Computed values

At the HSE06 level, a (100)-oriented surface of YGe3 in Cmcm (d_slab = 6.0 Å) shows a calculated band gap E_g of 0.00 eV.
According to PBEsol+SOC, a (100)-oriented surface of CePd2Si2 in I4/mmm (d_slab = 8.3 Å) has a calculated band gap E_g of 0.00 eV. In the lab, bulk CePd2Si2 (I4/mmm) shows a band gap of 0 eV (a metal, no gap).